{"compound": "hexagonal ZrPtSi", "space_group": "#186", "system": "(10-10) surface, 7.3 Å thick", "method": "HSE12s", "calculated energy band gap [eV]": 0.00}